Simulation summary

At the PET-OMat-S (machine-learned potential) level, a (010) slab of ordered GaAs0.5Sb0.5 (Pmc21, No. 26) (21.9 Å thin film) shows a surface formation energy of 0.39 J/m². According to CHGNet 0.3.0 (machine-learned potential), a (110) slab of tetrataenite (FeNi) (7.1 Å thin film) has a surface formation energy of 1.37 J/m². According to WC, a (11-20) slab of ordered Cd0.5Zn0.5S (R3m, No. 160) (4.0 Å thin film) (remark: doubtful: it includes the strain energy of another functional's geometry) has a surface formation energy of 0.40 J/m². At the WC level, a (11-20) slab of BaS (P63/mmc, No. 194) (6.6 Å thin film) (remark: doubtful: it includes the strain energy of another functional's geometry) shows a surface formation energy of 0.75 J/m².